When the ligand transfer F* + Si(CH3)4 → CH3* + SiF(CH3)3, which hands CH3 to a top Ga atom (originally bonded to 5 F) on glassy GaF3 (A = 1.39 nm² per surface cell) is calculated with r2SCAN+rVV10 (remark: one site of one small amorphous model), the atomic charge of the reacting F atom at the transition state from Bader analysis is -0.78 e, the atomic charge of the reacting Ga atom at the transition state from Bader analysis is 1.94 e, the atomic charge of the reacting Si atom at the transition state from Bader analysis is 2.85 e and the atomic charge of the reacting C atom at the transition state from Bader analysis is -0.40 e.
We ran r2SCAN+rVV10 on CF2 adsorbed on bare monoclinic WO3(001) (coverage 0.92 per nm², intact) (remark: not checked against measurements; a self-trapped state could be lower; the gap nearly closes, so it's sensitive to the cell and method) and found that its adsorbate binding energy E_b (more negative = stronger binding) is -2.46 eV.
We ran RPBE//rev-vdW-DF2 on CH3CH2CH3(a) → CH3CH2CH2(a) + H(a) on the Ir(100) facet (remark: not checked against measurements) and found that its energy change of the surface reaction, each species adsorbed on its own is -0.09 eV.
We ran DFT (r2SCAN) on Sb_Ti substitutional defect in amorphous Ru50Ti50 (site-averaged) (remark: not checked against measurements; a learned potential made the glass; only 1 site gave a value; sites were chosen for an easy hop of the host's atom) and found that its impurity–vacancy binding energy with a neighboring V_Ti (positive values mean attraction) is 0.39 eV and its ΔE‡ for the hop into a neighboring Ti vacancy is 0.80 eV.
When an O atom (bonded to 2 Ga and 1 Zn; 3.19 Å from the defect) at interstitial H (charge +1; as a hydroxyl; nearest metals Ga at 2.3 Å, Ga at 2.5 Å, Ga at 2.5 Å, Ga at 2.7 Å and Zn at 2.8 Å) in Ga-Zn-O in the amorphous phase (Ga:Zn at. ratio 2:1) is calculated with HSE06 on r2SCAN geometries (remark: such values missed their lab check; a learned potential made the glass; includes a lasting rearrangement of the glass), the ¹⁷O QCC (C_Q) is 4.16 MHz.
When a Ga atom (bonded to 4 O; 3.70 Å from the defect) at an O vacancy holding one H (charge +1; as H on metal; the missing O was bonded to 3 Ga; nearest metals Ga at 1.7 Å, Ga at 2.0 Å, Ga at 2.3 Å, Ga at 3.3 Å and In at 3.5 Å) in amorphous In-Ga oxide (In:Ga = 1:1) is calculated with DFT (r2SCAN) (remark: not checked against measurements; a learned potential made the glass; without the cell's charged background, about 0.2 eV higher per unit of positive charge; with the core hole its sign may differ), the Ga 1s binding energy shift without final-state effects, relative to the Ga average in the defect-free film is 0.37 eV and the initial-state Ga 1s core-level binding energy shift relative to the same atom in the defect-free structure is 0.23 eV.
We ran rev-vdW-DF2 on RhH(CO)4(ads) on CO-precovered Rh(111) with a CO areal density of 7.9 × 10^14 cm⁻² (lateral cell area: 1.01 nm²) (remark: a bond is so stretched that an adsorbate may be little more than its pieces; a ligand is bound by another atom than usual; a pose with a barely broken bond is lower; an adsorbed state may be short-lived) and found that its sum of net atomic Bader charges over the adsorbate is -0.01 e, its work function change upon adsorption, ΔΦ is -0.77 eV and its top harmonic vibrational frequency of the adsorbed species is 2107 1/cm.
We ran HSE06-D3(BJ)//r2SCAN+rVV10 on the etch reaction InF3(s) + 2 Hdmae(g) → InF(dmae)2(g) + 2 HF(g) (dmae = 2-dimethylaminoethoxide) of bulk crystalline InF3 in R-3c (remark: only r2SCAN+rVV10 has a lab check's verdict) and found that its overall reaction energy per atom removed is 2.07 eV.